Computed values

crystal  system  functional  remark  thermodynamic charge transition level ε(+1/0) referenced to the Al$_{0.25}$Ga$_{0.75}$N valence band maximum [eV]
a Ga vacancy near the interface of SiO2 on the polar faces of Al0.25Ga0.75N  0.8 Å into the Al0.25Ga0.75N from interface 1, the metal face, (0001), of Al0.25Ga0.75N against SiO2, at a site bonded to 3 N + 1 O  r2SCAN meta-GGA  one site in one model; a metastable level in HSE06; includes a wider rearrangement of the stack; the same calculation in HSE06 missed its lab check  1.65